First-principles data

compound; symmetry; case; theory; remark; result
clean SrO-terminated (001) surface of tetragonal SrTiO3; -; etch step Br2(g) → Br (on 1 O and 2 Sr) + Br (on 2 Sr) (Br2 breaking its Br-Br bond), cell area 1.21 nm²; ωB97M-V//r2SCAN+rVV10; not checked against measurements; reaction energy relative to the separated reactants -1.83 eV
(100) ScF3 at the fivefold site; -; reaction Sc(HCOO)2* + F* → Sc vacancy + ScF(HCOO)2(g) at a top Sc atom (originally bonded to 5 F), cell area 1.62 nm²; RPBE//r2SCAN+rVV10; "not checked against measurements; a state may be metastable; the vacancy's form may be peculiar to r2SCAN+rVV10"; energy required for desorption of the etch product 4.21 eV
gaseous CuCl(SMe2); -; name: chloro(dimethyl sulfide)copper; ωB97M-V without VV10//ωB97X-D3(BJ); not checked against measurements; static electronic polarizability (αxx + αyy + αzz)/3 12.7 Å3
hydroxylated anatase TiO2(001) (4.7 terminal OH per nm²) with adsorbed HI; -; coverage 0.78 per nm², reacted: split into I (on Ti) and H (on O), 1 I-H bond opened; HSE06-D3//r2SCAN+rVV10; "not checked against measurements; the real surface's reconstruction is left out; other products may be lower"; reactive adsorption energy from the gas (negative if exothermic) -0.93 eV
polar o-Hf0.5Zr0.5O2 with 6.25% of the cations replaced by Gd and 1.56% of the O sites left vacant as compensation; -; (111)-oriented film at -2% epitaxial strain, biaxial, one Hf15Zr15Gd2O63 special quasirandom structure, uniform switching through the Pbcm phase, oxygen ions passing through the cation planes; r2SCAN+rVV10; -; "mean anion displacement relative to the cations 0.670 Å; effective charge of an anion over its travel -2.02 e"
H⁺ fragment ion production via e⁻ + IrH2 → IrH + H⁺ + 2e⁻ in the gas phase; -; -; B2GP-PLYP-D3(BJ)//ωB97X-D3(BJ); not checked against measurements; thermochemical threshold Eth(0 K) 16.58 eV
substitutional Cu at the Co site 3.8 Å below the Co/Si-terminated CoSi2(110) surface; -; -; r2SCAN+rVV10 on rescaled rev-vdW-DF2 geometries; the same calculation in rev-vdW-DF2 missed its lab check on pure metals; Cu_Co defect formation energy (μ_Cu from solid Cu, μ_Co from ferromagnetic bulk Co) 1.24 eV
second transition state in the aqueous cleavage of the Si-Si bond of SiH-Si at a corner of a ten-atom cage cut from silicon and capped with H, as on a (111) face (a cluster model of silicon) by OH⁻; -; "3 further explicit waters, etchant at 1 mol/L, direct path with no adduct; at this point: H transfer"; ωB97M-V/SMD//B3LYP-D4; -; "IAO charge on the central Si atom 0.71 e; IAO atomic charge on the departing Si atom -0.08 e"
lone Ag atom on a substrate-free h-BN monolayer with a four-atom hole left by taking out one B and its three nearest neighbours; -; at the global energy minimum; r2SCAN+rVV10; -; "out-of-plane distance from the centre plane of the sheet 0.01 Å; atoms-in-molecules (AIM) charge on Ag 0.08 e; Hirshfeld moment on Ag 0.14 μ_B; net spin moment 1 μ_B; shortest silver–boron distance 2.21 Å"
the aqueous oxidation of the Ge-Ge bond of Ge(SiH3)2(OH)-GeH3 (a cluster model of SiGe) by peracetic acid; -; 3 further explicit waters, etchant at 1 mol/L, one-step oxidation; PBE0-D3(BJ)/SMD//B3LYP-D4; "this method missed its lab check; the change with temperature is unreliable; B3LYP-D4 and ωB97M-V disagree, so the saddle may be misplaced; ωB97M-V's barriers for Ge and SiGe are far above those from measured etch rates"; lg(k/s⁻¹) per bond from Eyring theory at 80 °C and c(etchant) = 1 mol/L -5.8
RhCl(PF3)2(ads) → Rh(PF3)2(ads) + Cl(ads) on the Rh(111) surface; -; -; rev-vdW-DF2; this method puts whole depositions too far uphill; reaction energy E_rxn, non-interacting separate adsorbates -0.06 eV
monoclinic gallium(III) oxide; -; copper substituting for gallium (Cu_{Ga}), octahedral Ga site, neutral charge state with 2 unpaired electrons; DFT-r2SCAN; -; "on-site force constant of Cu along the softest direction 14.6 eV/Å²; on-site IFC of Cu (intermediate axis) 19.3 eV/Å²; largest eigenvalue of the on-site force-constant matrix of Cu 19.9 eV/Å²"
elementary step N2H4* → 2NH2* on the Ru(0001) surface; -; -; r2SCAN+rVV10//rev-vdW-DF2; not checked against measurements; reaction energy E_rxn, non-interacting separate adsorbates -1.76 eV
ScRh3Si7; R-3c; r2SCAN structure; LAK; -; "ballistic-limit conductance per cross-sectional area, current crossing the (0001) plane 0.0795 ×10¹⁵ S/m²; ballistic-limit conductance per cross-sectional area, current crossing the (10-10) plane 0.138 ×10¹⁵ S/m²; ballistic-limit conductance per cross-sectional area, current crossing the (11-20) plane 0.135 ×10¹⁵ S/m²; ballistic-limit conductance per cross-sectional area, current crossing the (10-11) plane 0.134 ×10¹⁵ S/m²"
isolated system of one neutral scandium atom and one neutral indium atom; -; lowest-lying state found, unrestricted orbitals; scalar-relativistic r2SCAN; -; "number of unpaired electrons (nα − nβ) at r = 1.3 Å 4; number of unpaired electrons (nα − nβ) at r = 1.4 Å 4; number of unpaired electrons (nα − nβ) at r = 1.5 Å 4; number of unpaired electrons (nα − nβ) at r = 1.6 Å 2; number of unpaired electrons (nα − nβ) at r = 1.8 Å 2; number of unpaired electrons (nα − nβ) at r = 2 Å 2"
homogeneous gas reaction in which MoO2Cl2 and AlI3 swap ligands to yield MoO2ClI and AlClI2; -; -; CCSD(T)//ωB97X-D3(BJ); not checked against measurements; ΔH_rxn at 298 K -14.9 kJ/mol
reaction Ir(cyclo[C(CHCH3)CHCHCHCH])* → Ir* + cyclo[C(CHCH3)CHCHCHCH]* on Si-terminated IrSi(011) (axes b < a < c); -; -; RPBE//rev-vdW-DF2; the saddle is mainly another motion than the bond's breaking; forward activation barrier from the adsorbed reactant 1.88 eV
C2/m β-Ga2O3 with 2.5% Ge substitution on the Ga sublattice (9.5×10²⁰ dopants/cm³); -; neutral impurity under periodic boundary conditions, site surrounded by 4 O, site-symmetry group m (Cs), cell held at the undoped r2SCAN lattice, without spin-orbit coupling; DFT-r2SCAN; "not checked against measurements; another form is close in energy, and other methods may prefer it"; "Fermi velocity relative to that of the undoped band, corrected for supercell zone folding 1; unfolded-band spectral weight at kF 97 %; proportion of the band's wavefunction weight on Ge sites at E = EF 3.2 %; contribution of the replaced host atom to the band at the Fermi surface before doping 1.2 %"
zinc-blende gallium(III) phosphide; -; calculated under the RTA at a temperature of 300 K; r2SCAN + Boltzmann transport (3- and 4-phonon and isotope scattering); -; "vibrational frequency below which modes carry 10% of the phonon heat flux 0.70 THz; vibrational frequency below which modes carry 50% of the phonon heat flux 2.1 THz; vibrational frequency below which modes carry 90% of the phonon heat flux 3.5 THz"
adsorbed CH3NCH2 on Cu(111); -; -; optB88-vdW//rev-vdW-DF2; the same calculation in rev-vdW-DF2 missed its lab check on binding energies; "adsorption Gibbs free energy ΔG_ads(T, p) at T = 200 °C and p = 10 Pa, harmonic approximation 0.40 eV; adsorption Gibbs free energy ΔG_ads(T, p) at T = 300 °C and p = 10 Pa, harmonic approximation 0.64 eV; adsorption Gibbs free energy ΔG_ads(T, p) at T = 400 °C and p = 10 Pa, harmonic approximation 0.88 eV"
cobalt monosilicide; P2_13, #198; boron substituting for silicon (B_{Si}); DFT-r2SCAN; not checked against measurements; "E_f − E_f,min for B sites, Co-rich limit bounded by zero native defect formation energy 0.00 eV; E_f − E_f,min for B sites, Si-rich limit bounded by zero native defect formation energy 0.00 eV; E_f − E_f,min for B sites at mid-range chemical potentials 0.00 eV"
wurtzite aluminum nitride; P6_3mc, #186; antisite nitrogen on the aluminum sublattice (N_{Al}), charge +3, spin 1/2, about Cs symmetry, nucleus: Al with 4 N at 1.86 to 1.89 Å, 1.88 Å from the atom with the most spin, mean of 2 alike; r2SCAN on HSE06 geometries; -; "²⁷Al CQ -3.96 MHz; integrated spin magnetization in the atom's Voronoi volume -0.002 electrons"
clean GaAs(110); -; reaction Bi (adatom) + As (top layer) → Bi (top layer) + As (adatom) (an adatom's exchange into the top layer), 1.35 nm² cell; transition-state theory on HSE06-D3(BJ)//r2SCAN+rVV10; "not checked against measurements; a lower path may exist"; "decadic logarithm of the kinetic constant for passing over the barrier, k in s⁻¹, at 400 °C 0.6; decadic logarithm of the kinetic constant for passing over the barrier, k in s⁻¹, at 550 °C 2.8; decadic logarithm of the kinetic constant for passing over the barrier, k in s⁻¹, at 700 °C 4.3"
Si-terminated HfSi(210) slab with SiCl2CH3 adsorbed (bulk axes b < c < a); -; -; rev-vdW-DF2; this method missed its lab check; reaction energy of formation from gaseous CH4, SiH4, HCl and H2 -3.20 eV